DFT results

ZnCo3Fe8O16 (P-4m2) by r2SCAN+U -> net magnetization 1.11 μ_B/atom